CdCN2 [R-3m] / HSE06 / calculated band-gap energy 3.6 eV
La2SeSHF [#187], 2/2 superlattice / HSE06 / calculated band-gap energy 2.8 eV